crystal  space group  case  theory  result
HgZn2Co3Zr3  Amm2  -  DFT-PBEsol  longest Zr–neighbour distance in the first coordination sphere 3.009 Å
Nb4Ti2ZrHfGe4  Amm2  at 4 GPa  DFT (r2SCAN)  longest Zr–neighbour distance in the first coordination sphere 2.736 Å; volumetric strain -2.452 %